Simulation summary

[DFT (PBEsol)] rutile stannic oxide, yttrium incorporated on the tin sublattice (Y_Sn), defect charge of -1: on-site force constant of Y (softest direction) = 10.9 eV/Å², on-site force constant of Y (intermediate direction) = 18.3 eV/Å², on-site force constant of Y (stiffest direction) = 22.3 eV/Å²
[RPBE-D3//r2SCAN+rVV10] SiMe4 adsorbed on a free monolayer of h-BN, adsorbed without dissociation, 0.74/nm² (remark: not checked against measurements): adsorption energy (negative if bound) = -0.35 eV
[hybrid DFT (HSE06)] 3C-silicon carbide, hydrogen–vacancy complex (H_i–v_Si), 3C polytype, charge -1, spin 1, about C3v symmetry, nucleus: Si with 4 C at 1.83 to 1.91 Å, 1.83 Å from the atom with the most spin, mean of 3 alike (remark: the isotropic part lacks core polarization): principal ²⁹Si hyperfine value (smallest in size) = 12.7 MHz, principal ²⁹Si hyperfine value (middle in size) = 12.9 MHz, principal ²⁹Si hyperfine value (largest in size) = 13.1 MHz
[r2SCAN+rVV10//rev-vdW-DF2] reaction Al(C2H5)(Cp)* → Al(Cp)* + C2H5* on Al/Rh-terminated RhAl(110) (remark: this method puts whole depositions too far uphill): reaction energy (each species adsorbed separately) = 0.34 eV
[PBEsol + dilute-defect thermodynamics] pentamolybdenum trisilicide (space group I4/mcm, tetragonal), 0.2 atomic percent excess molybdenum (remark: the same calculation in r2SCAN missed its lab check on diffusion in compounds; a lower path may exist): effective activation energy at 300 °C of diffusion by the divacancy, formation plus migration (along c) = 4.46 eV
[r2SCAN ΔSCF on HSE06 geometries] amorphous HfO2 on amorphous InGa3Zn2O8, O atom (bonded to 2 Ga at 1.87 to 1.89 Å, 1 Zn at 2.13 Å and 1 In at 2.48 Å; 2.8 Å from the defect's centre; 5.0 Å into the amorphous InGa3Zn2O8 from the interface) at an O vacancy (charge +2; 2.5 Å into the amorphous InGa3Zn2O8 from the interface) in a stack (remark: atoms' shifts narrowly missed their lab check; one small model of the interface; includes a wider rearrangement of the stack): core-level O 1s binding-energy shift (relative to the same atom without the defect) = 0.91 eV
[LAK on r2SCAN geometries] amorphous InGaZnO4, Zn atom (bonded to 4 O; 2.91 Å from the defect) at interstitial H (charge -1; as H on metal; nearest metals Ga at 1.6 Å, Ga at 2.6 Å, In at 2.7 Å, Zn at 2.9 Å and Ga at 3.0 Å) (remark: such values missed their lab check; a learned potential made the glass; usually not the lowest form at this charge): quadrupole coupling C_Q of ⁶⁷Zn = -22.0 MHz
[DFT (r2SCAN)] a-In–Ga–Zn–O with cation ratio In:Ga:Zn = 2:1:3, O atom (bonded to 1 In, 2 Ga and 1 Zn at 1.87 to 2.31 Å), sample 1, generated by quenching, no defect introduced (remark: such values missed their lab check; a learned potential made the glass): quadrupole coupling C_Q of ¹⁷O = 2.17 MHz, field-gradient asymmetry η = 0.84
[PBE0-D3(BJ)//ωB97X-D3(BJ)] TiF4⁻ + CO channel of dissociative attachment to TiF4(CO) in the gas phase (remark: not checked against measurements): thermochemical threshold energy at 0 K = -1.44 eV
[PBE0-D3(BJ)] gaseous ZnH(NHtBu): dipole moment = 0.68 D, HOMO energy = -6.12 eV, theoretical HOMO-LUMO gap = 5.80 eV, zero-point energy = 377.7 kJ/mol, standard entropy at 298 K = 378 J/(mol K), harmonic wavenumber of the strongest infrared band = 2018 cm-1
[r2SCAN ΔSCF on HSE06 geometries] Si3N4 on the polar faces of Al0.25Ga0.75N, Si atom (bonded to 3 N at 1.73 to 1.76 Å and 1 Si at 2.62 Å; 1.6 Å from the defect's centre; 4.0 Å into the amorphous Si3N4 from the interface at the metal face (0001) of Al0.25Ga0.75N) at an N vacancy (charge +1; 3.4 Å into the amorphous Si3N4 from the interface at the metal face (0001) of Al0.25Ga0.75N) in a stack (remark: atoms' shifts narrowly missed their lab check; one small model of the interface; the frozen core made Si's shifts 12% too large in test molecules): core-level Si 2p binding-energy shift (relative to the mean line inside the amorphous Si3N4 without the defect) = -0.09 eV
[r2SCAN-D4/SMD//B3LYP-D4 with no outer waters] aqueous conversion of [In(C6H12NO4)(H2O)3]²⁺ (capped octahedral, singlet, ligand bound by 2 alcohol OH, 1 amine N and 1 carboxyl O, protonated at coordinated alcohol O ×2) to [In(C6H12NO4)(H2O)4]²⁺ (capped trigonal prismatic, singlet, ligand bound by 1 alcohol OH, 1 amine N and 1 carboxyl O, protonated at alcohol O and coordinated alcohol O), balanced by liquid water; ligand, in any protonation state: bicinate (remark: not checked against measurements): standard Gibbs energy change at 25 °C = 29.6 kJ/mol
[rev-vdW-DF2] decomposition of chemisorbed or physisorbed CH2OH to surface-bound CHOH and H on Al/Co-terminated CoAl(110): C-H distance in the transition state (breaking bond) = 1.61 Å, magnitude of the transition state's imaginary frequency (rigid slab) = 695 cm-1, net Bader charge on the adsorbate in the transition state = -0.74 e, zero-point correction to the forward barrier = -0.11 eV
[transition-state theory on r2SCAN+rVV10] a-TiO2 (4.1 OH/nm²), reaction O-[C6H11]* + MoCl5 → O-MoCl4* + [C6H11]Cl at a full inhibitor layer of 3-hexyne (bound by hexyne + H* → C6H11*; 2.7 per nm²), in-plane cell area 1.46 nm², pressure of the gas 10 Pa (remark: not checked against measurements; an unconfirmed saddle; one patch of a glass that a learned potential made; the separated products may be too high; with estimated vibrations): log10 of the net rate per site in s⁻¹, ignoring competing reactions (250 °C) = -5.5, log10 of the net rate per site in s⁻¹, ignoring competing reactions (400 °C) = -4.6, log10 of the net rate per site in s⁻¹, ignoring competing reactions (550 °C) = -4.0
[ωB97M-V/SMD//B3LYP-D4] Si–N bond-breaking reaction between OH⁻ and a cluster mimicking silicon nitride (Si(NH2)2F-NHSiH3) under aqueous conditions, no further explicit waters, etchant at 1 mol/L, associative path (remark: this method missed its lab check; the change with temperature is unreliable; with so few waters the separated reactants lie too high, so the etchant seems too reactive; ωB97M-V's Si-N barriers are far below those from measured etch rates): Gibbs energy barrier at 80 °C (largest rise from the reactants or any minimum reached first) = 73.3 kJ/mol, log10 of the Eyring rate per bond in s⁻¹ (80 °C, 1 mol/L of etchant) = 2.0
[BEEF-vdW on rev-vdW-DF2 geometries] bare monoclinic HfO2(-111), ordered monolayer of the phosphonic acid C6H6F9O3P (R-PO(OH)2 → RPO3H* + H*, R = 1H,1H,2H,2H-perfluorohexyl, H* on a surface anion) (remark: not checked against measurements; a small difference, which magnifies errors; at one density or more, protons moved, so the layer isn't quite the equation's product): reaction energy per added molecule (on going from 2.29 to 3.44 per nm², negative if favourable) = -2.3 eV
[BEEF-vdW on rescaled rev-vdW-DF2 geometries] a layer of atomic F on the Ni/Si-terminated NiSi(111) surface, axes b < a < c, 5.2 F atoms/nm² (remark: the same calculation in rev-vdW-DF2 missed its lab check on pure metals): mean adsorption energy per F atom (F taken from gaseous HF minus ½ H2, negative if exothermic) = -1.57 eV
[transition-state theory on r2SCAN+rVV10] amorphous Al2O3 with 7.2 OH per nm², reaction O-H* + MoO2Cl2 → O-MoO2Cl* + HCl at a full inhibitor layer of benzotriazole (bound by benzotriazole + OH* → C6H4N3* + H2O; 3.6 per nm²), less one molecule per cell,, 1.11 nm² cell, gas at 10 Pa (remark: not checked against measurements; one patch of a glass that a learned potential made; the slab has a lower form; with estimated vibrations): Arrhenius activation energy of the reaction from the adsorbed state (400 °C) = 0.95 eV, log10 of the prefactor of the reaction from the adsorbed state in s⁻¹ (400 °C) = 13.2, log10 of the rate constant of the reaction from the adsorbed state in s⁻¹ (400 °C) = 6.1, log10 of the reverse rate constant in s⁻¹ (400 °C) = 11.3, log10 of the reaction probability per collision (400 °C) = -2.7
[scalar-relativistic PBE0] an isolated pair of neutral Tc and In atoms, lowest electronic state found, head-on collision, by centre-of-mass energy (remark: not checked against measurements): distance of closest approach (at 1 eV) = 2.043 Å, distance of closest approach (at 3 eV) = 1.933 Å, distance of closest approach (at 10 eV) = 1.736 Å, distance of closest approach (at 30 eV) = 1.494 Å, distance of closest approach (at 100 eV) = 1.198 Å, distance of closest approach (at 300 eV) = 0.939 Å
[DD-RSH-CAM] hexagonal La2O3 (space group P-3m1), Ta on La's site (remark: a further charge may be stable): highest stable charge = 2 e, lowest stable charge = -4 e
[ωB97X-D3(BJ)] gaseous Nb(NMe2)4⁻, singlet, anion of: tetrakis(dimethylamido)niobium (remark: a ground state's spin is unsure; the ion is at best metastable): zero-point energy = 8.758 eV
[DD-PBE0 on r2SCAN geometries] additional gallium atom in the amorphous Si2N2O matrix, mean of per-cell minimum-energy sites (remark: not checked against measurements; a learned potential made the glass; the guest binds to a flaw of the glass in some cells): transition level above valence band (+3/+1) = 1.17 eV
[DFT (r2SCAN)] a-In–Ga–Zn–O with cation ratio In:Ga:Zn = 1:1:4, Zn atom (with a share of the trapped electrons; neighbours O at 1.99, 1.99 and 2.01 Å; nearest metal Zn at 2.64 Å; 1.71 Å from the defect) at an O vacancy (charge 0; the missing O was bonded to 4 Zn; nearest metals Zn at 1.7 Å, Zn at 1.8 Å, Zn at 2.0 Å, Zn at 2.1 Å and Zn at 2.8 Å) (remark: such values missed their lab check; a learned potential made the glass): quadrupole coupling C_Q of ⁶⁷Zn = -5.5 MHz, field-gradient asymmetry η = 0.77
[rev-vdW-DF2] elementary step CH3CH2OH* → CH2CH2OH* + H* on F-covered Mo(110) with 10.7 preadsorbed F atoms per nm², slab area 1.12 × 10⁻¹⁴ cm² per cell (remark: this method missed its lab check on clean surfaces' barriers; the layer has a lower arrangement that the search missed; the layer rearranges into a higher form than its reference, and a lower one may exist; any barrier to entering the layer is left out): energy of the transition state relative to the gas-phase reactant = -0.33 eV
[r2SCAN ΔSCF] zincblende gallium(III) arsenide (space group F-43m, cubic), boron incorporated on the arsenic sublattice (B_As), charge -2, atom: B with 4 Ga at 2.08 Å, part of the defect (remark: such values missed their lab check, which had only other elements; one k-point can split like atoms by about 0.3 eV): core-level B 1s binding-energy shift (relative to B on Ga's site at charge 0) = -3.26 eV, initial-state part of the B 1s shift (relative to B on Ga's site at charge 0) = -3.14 eV, final-state (screening) part of the B 1s shift (relative to B on Ga's site at charge 0) = -0.12 eV
[r2SCAN+rVV10] a shorted capacitor of wurtzite AlN (0001) between Al-ended CoAl(001) electrodes, 8 cation planes thick, CsCl-type CoAl strained to fit the film, abrupt single-domain model, at the interface that the polarization points toward (remark: not checked against measurements): areal density of contacts from the film's Al to the electrode's Al = 10.3 per nm², shortest length of contacts from the film's Al to the electrode's Al = 2.70 Å, mean length of contacts from the film's Al to the electrode's Al = 2.76 Å
[LDA on r2SCAN geometries] InN (space group P63mc), slip by 1/3[1-100] on (0001), in the glide set, under 2% compressive biaxial strain in the plane (remark: not checked against measurements): unstable stacking fault energy (relaxed only along the normal) = 1587 mJ/m², fault energy after the whole slip (relaxed only along the normal) = 55.4 mJ/m²
[transition-state theory on r2SCAN+rVV10] pristine W(110), reaction MoO2Cl2 → MoO2Cl* + Cl* at a full inhibitor layer of butylphosphonic acid (bound by BuPO3H2 → PC4H10O3* + ½ H2; 5.4 per nm²), in-plane cell area 1.48 nm², pressure of the gas 10 Pa (remark: not checked against measurements; a product has no bond to the surface, and might desorb; an inhibitor lifts off the surface, over an unknown barrier; from a constrained structure, not a true saddle; includes a rearrangement of the surface; the adsorbed precursor is ionized, so this holds only at about one per cell; the inhibitors move aside, over an unknown barrier; the product can fall back, so it assumes a further step that takes 1 s; the top may be a constrained point on the way into the layer; with estimated vibrations): log10 of the net rate per site in s⁻¹, ignoring competing reactions (250 °C) = -7.7, log10 of the net rate per site in s⁻¹, ignoring competing reactions (400 °C) = -9.0, log10 of the net rate per site in s⁻¹, ignoring competing reactions (550 °C) = -9.9
[ωB97M-V//ωB97X-D3(BJ)] gas-phase dissociation GaCl2(OSiMe3)⁻ → GaCl2⁻ + OSiMe3 (remark: not checked against measurements): dissociation energy at 0 K = 2.96 eV
[ωB97X-D3(BJ)] gaseous Hf(SiCl3)Cl3, name: trichloro(trichlorosilyl)hafnium: Hf-Si distance = 2.679 Å, Hf-Cl distance (center to ligand) = 2.309 Å, Cl-Hf-Cl angle = 115 degrees, Cl-Hf-Si angle = 103 degrees
[HSE06 on r2SCAN+rVV10 geometries] rock-salt GaN co-doped with 4.17 at.% Mg and 2.08 at.% Nb (cation basis), no applied stress, one SQS realization with cell contents Ga45Mg2NbN48 (remark: this method missed its lab check): theoretical band gap (counting any defect levels) = 1.94 eV
[r2SCAN-D4//ωB97X-D3(BJ)] reactant complex of the gas-phase reaction Mo(MeCp)(CO)(NO) + Si(NH2)4 → MoH(NHSi(NH2)3)(MeCp)(CO)(NO), singlet; second reactant: a molecular model of an amino group; surface modeled: silicon nitride (remark: not checked against measurements): enthalpy at 298 K relative to the separated reactants = -155.3 kJ/mol